Computed values

At the r2SCAN level, K2ZnMnF6 in Fm-3m, No. 225 shows a volume of 14 Å³/atom.
According to PBE, EuMg2N2 in P-3m1, No. 164 has a volume of 14 Å³/atom.
According to r²SCAN+rVV10, MgPdIn in Pm, No. 6 has a volume of 20 Å³/atom.
At the r²SCAN+D4 level, AuOBr in P21/c, No. 14 shows a volume of 21 Å³/atom.